Simulation summary

## mitrofanovite Pt₃Te₄ in R3̄m, palladium incorporated on the platinum sublattice (Pd_Pt) (next to 6 Te), x_Pd = 8.33%
rVV10 results
DOS within ~0.4 eV of E_F: 0.399 states/eV per atom

## Ga₃AlN₂P₂ in R3m, carbon incorporated on the nitrogen sublattice (C_N) (next to 4 Ga), x_C = 25%
LDA results
DOS within ~0.4 eV of E_F: 0.156 states/eV per atom

## Ba2ScP2 in C2/c, neutral N interstitial, 30-atom cell
HSE03 results
DOS within ~0.4 eV of E_F: 0.511 states/eV per atom

## RaAs3 in C2/m, La substituting for Ra, 1 in 8
HSE06 results
DOS within ~0.4 eV of E_F: 0.163 states/eV per atom